{"compound": "HfTeS", "space_group": "Aem2, No. 39", "method": "r2SCAN+rVV10", "atomic volume [Å³ per atom]": 27.2}